## Pca2₁ Hf<sub>0.5</sub>Zr<sub>0.5</sub>O<sub>2</sub> with 6.25% Sm on cation sites, compensated by vacancies on 1.56% of O sites, stress-free, single Hf<sub>15</sub>Zr<sub>15</sub>Sm<sub>2</sub>O<sub>63</sub> special quasirandom structure, collective polarization reversal through the Pbcm intermediate with oxygen crossing the cation planes
DFT-r2SCAN results
remark: the same calculation in r2SCAN+rVV10 missed its lab check; real films switch at far lower fields
intrinsic coercive field from max. dE/dP along the path, forward switching: 17.6 MV/cm
intrinsic coercive field from the maximum slope of the switching path, backward: 16.8 MV/cm

## gadolinium- and silicon-doped Pca2_1 HfO<sub>2</sub> with the two dopants on 6.25% and 3.12% of the cation sites respectively and 1.56% of the O sites vacant for charge compensation, all stresses relaxed to zero, one SQS model Hf<sub>29</sub>Gd<sub>2</sub>SiO<sub>63</sub>, homogeneous (not domain-wall) switching with polar and spacer layers swapped
DFT-r2SCAN results
remark: the same calculation in r2SCAN+rVV10 missed its lab check; includes an atom's hop to another site; another path to the same state is lower; real films switch at far lower fields
intrinsic coercive field from max. dE/dP along the path, forward switching: 14.0 MV/cm
intrinsic coercive field from the maximum slope of the switching path, backward: 9.8 MV/cm

## Pca2₁ ZrO<sub>2</sub> with 12.5% Y on cation sites and compensating vacancies on 3.12% of O sites, dopants filling adjacent cation planes perpendicular to the b axis in turn, zero stress, Zr<sub>28</sub>Y<sub>4</sub>O<sub>62</sub> supercell, homogeneous polarization switching via the tetragonal phase
DFT-r2SCAN results
remark: the same calculation in r2SCAN+rVV10 missed its lab check; the polar phase is strongly distorted; includes an atom's hop to another site; real films switch at far lower fields
intrinsic coercive field from max. dE/dP along the path, forward switching: 5.5 MV/cm
intrinsic coercive field from the maximum slope of the switching path, backward: 4.7 MV/cm

## wurtzite ZnO doped with 33.3% Mg on the cation sites, zero stress, single Zn<sub>32</sub>Mg<sub>16</sub>O<sub>48</sub> SQS, homogeneous polarization switching via the nonpolar h-BN-like phase
DFT (LDA) results
remark: the same calculation in r2SCAN+rVV10 missed its lab check; real films switch at far lower fields
intrinsic coercive field from max. dE/dP along the path, forward switching: 13.1 MV/cm
intrinsic coercive field from the maximum slope of the switching path, backward: 12.8 MV/cm